Relaxed structures from a DFT study of F on O's site next to Fe on Ga's site in Ga2O3 (C2/m); on the O site with 3 Ga at a mean 1.91 Å and the Ga site with 6 O at a mean 2.00 Å

They can include metastable forms, forms that only their symmetry keeps from distorting, and reference structures, such as a clean host or a free molecule. Many lattices were held, and may come from another functional. Learned potentials proposed many of the starting structures, and made any amorphous part.

A supercell with the defect (1 F, 1 Fe, 67 Ga and 101 O atoms, net moment 4 μB), relaxed in HSE06:
170
Lattice="-3.3507 -4.5598 -11.2842 -1.3888 -12.1593 5.641 -10.8679 6.0797 -5.6454" pbc="T T T"
Ga -13.507 1.519 -15.266
O -13.061 -4.562 -13.493
O -13.063 -1.522 -13.493
O -13.055 1.519 -13.492
Ga -10.181 -0.005 -12.951
Ga -10.18 -3.047 -12.942
O -9.198 -1.528 -12.651
O -9.188 -4.567 -12.644
Ga -13.414 -6.077 -12.329
Ga -13.415 -3.039 -12.338
Ga -13.405 -0.001 -12.335
O -5.381 -4.564 -11.653
O -11.509 -6.081 -11.647
O -11.525 -3.045 -11.649
O -11.52 -0.009 -11.649
O -7.428 -6.079 -10.953
O -13.572 -7.6 -10.926
O -13.586 -4.561 -10.928
O -7.446 -3.056 -10.912
O -13.578 -1.523 -10.927
Ga -11.677 -10.649 -10.248
Ga -11.696 -7.61 -10.238
Ga -5.532 -6.08 -10.239
Ga -11.711 -4.549 -10.247
Ga -5.546 -3.042 -10.242
Ga -11.686 -1.517 -10.242
Ga -11.683 1.519 -10.239
O -9.768 -7.621 -9.878
O -3.63 -6.078 -9.913
O -9.79 -4.542 -9.91
O -9.773 -1.526 -9.901
O -9.785 1.51 -9.903
Ga -8.848 -6.076 -9.818
Ga -8.758 -9.154 -9.607
Ga -8.773 -3.035 -9.603
Ga -8.784 -0.002 -9.63
O -12.029 -12.165 -9.084
O -12.04 -9.133 -9.097
O -5.903 -7.585 -9.075
O -12.035 -6.071 -9.1
O -5.891 -4.563 -9.086
O -12.034 -3.036 -9.082
O -5.893 -1.53 -9.075
O -12.034 -0.002 -9.082
O -12.015 3.045 -9.082
F -8.272 -5.933 -8.018
O -8.252 -9.243 -7.883
O -8.323 0.012 -7.853
O -8.328 -12.194 -7.846
O -8.345 -3.033 -7.821
Ga -5.442 -13.68 -7.303
Ga -5.45 -10.643 -7.308
Ga -11.578 -9.125 -7.321
Ga -5.437 -7.602 -7.294
Ga -11.594 -6.078 -7.322
Ga -5.427 -4.552 -7.313
Ga -11.568 -3.037 -7.312
Ga -5.434 -1.519 -7.304
Ga -11.573 0.002 -7.31
Ga -11.559 3.041 -7.308
O -10.629 -7.592 -7.072
O -4.451 -12.162 -7.023
O -10.59 -10.645 -7.024
O -4.452 -9.125 -7.025
O -4.445 -6.075 -7.023
O -10.566 -4.566 -7.049
O -4.441 -3.036 -7.014
O -10.581 -1.516 -7.016
O -10.581 1.518 -7.014
O -10.573 4.561 -7.019
Ga -8.673 -13.689 -6.68
Ga -8.662 -10.658 -6.691
Ga -2.53 -3.04 -6.688
Ga -8.669 -1.482 -6.689
Ga -8.668 1.529 -6.688
Fe -8.701 -7.667 -6.638
Ga -8.713 -4.45 -6.553
O -6.774 -13.7 -6.002
O -6.755 -10.675 -5.99
O -12.905 -9.124 -6.005
O -6.741 -7.575 -5.98
O -12.909 -6.065 -6.006
O -6.786 -4.542 -6.037
O -6.775 -1.514 -6.006
O -6.774 1.518 -6.002
O -8.831 -12.195 -5.277
O -8.826 -5.948 -5.286
O -2.701 -4.559 -5.281
O -2.691 -1.517 -5.281
O -8.834 0.01 -5.28
O -8.829 3.037 -5.278
O -8.816 -9.259 -5.225
O -8.839 -2.988 -5.245
Ga -6.939 -12.164 -4.593
Ga -6.954 -9.132 -4.593
Ga -13.051 -7.601 -4.604
Ga -6.941 -6.083 -4.615
Ga -6.92 -3.025 -4.588
Ga -6.937 0.01 -4.599
Ga -6.943 3.039 -4.595
O -5.023 -15.206 -4.267
O -5.025 -12.173 -4.265
O -5.037 -9.121 -4.264
O -11.129 -7.6 -4.292
O -5.029 -6.075 -4.271
O -11.161 -4.548 -4.282
O -5.017 -3.033 -4.275
O -11.164 -1.509 -4.275
O -5.026 0.001 -4.263
O -11.162 1.527 -4.272
Ga -4.037 -13.686 -3.976
Ga -4.057 -10.643 -3.978
Ga -10.165 -9.138 -3.978
Ga -4.05 -7.6 -3.984
Ga -10.161 -6.067 -3.994
Ga -4.039 -4.561 -3.987
Ga -10.194 -3.026 -3.957
Ga -4.028 -1.514 -3.99
Ga -10.176 0.008 -3.981
Ga -10.165 3.04 -3.982
O -7.257 -10.659 -3.42
O -7.309 -7.594 -3.443
O -7.252 -4.545 -3.446
O -7.278 -1.51 -3.443
O -7.283 1.517 -3.433
O -3.572 -13.679 -2.204
O -3.588 -10.64 -2.206
O -9.72 -9.119 -2.201
O -3.587 -7.6 -2.209
O -9.713 -6.073 -2.216
O -3.579 -4.562 -2.215
O -9.706 -3.035 -2.2
O -3.574 -1.522 -2.217
O -3.584 1.517 -2.207
Ga -6.816 -10.641 -1.652
Ga -6.831 -7.596 -1.674
Ga -6.818 -4.555 -1.666
Ga -6.834 -1.518 -1.676
O -5.833 -12.164 -1.358
O -5.84 -9.113 -1.371
O -5.837 -6.079 -1.385
O -11.963 -4.557 -1.38
O -5.835 -3.029 -1.358
Ga -10.051 -7.596 -1.057
Ga -10.052 -4.561 -1.051
Ga -3.91 -3.049 -1.07
Ga -3.912 0.001 -1.068
Ga -3.925 -12.159 -1.045
Ga -3.928 -9.116 -1.05
Ga -3.928 -6.082 -1.05
O -2.035 -9.119 -0.369
O -8.168 -7.601 -0.373
O -2.041 -6.078 -0.368
O -8.161 -4.554 -0.373
O -2.032 -3.035 -0.364
O -4.09 -4.553 0.35
O -4.093 -10.634 0.365
O -4.093 -7.6 0.364
O -10.217 -6.081 0.351
Ga -2.206 -10.637 1.047
Ga -2.206 -7.597 1.043
Ga -2.208 -4.556 1.052
O -6.424 -6.093 1.345
O -6.424 -9.123 1.369
Ga -5.432 -10.635 1.66
Ga -5.433 -7.604 1.667
O -2.531 -12.162 2.202
O -2.541 -9.119 2.204
O -2.531 -6.082 2.196
Ga -2.077 -12.159 3.976
